{"compound": "AlB2-type TaB2", "space_group": "P6/mmm, No. 191", "system": "-1.2% uniaxial deformation along [11-20]", "method": "PET-MAD-S 1.6 (machine-learned potential)", "strain energy [meV per atom]": 1.879, "uniaxial tensile stress (negative in compression) [GPa]": -5.422}
{"compound": "BN", "space_group": "F-43m", "system": "+3.6% uniaxial strain along [001]", "method": "GGA-PBE", "strain energy [meV per atom]": 16.82, "uniaxial tensile stress (negative in compression) [GPa]": 25.87}
{"compound": "beta-Mg2Si", "system": "-1.6% uniaxial deformation along [111]", "method": "PET-MAD-S 1.6 (machine-learned potential)", "strain energy [meV per atom]": 1.934, "uniaxial tensile stress (negative in compression) [GPa]": -1.883}
{"compound": "Na3OCl", "space_group": "Pm-3m, No. 221", "system": "+1.5% (001) biaxial strain, out-of-plane dimension fixed", "method": "GGA-PBEsol", "strain energy [meV per atom]": 2.057, "direction-averaged in-plane stress σ_ip (positive for tension) [GPa]": 1.254}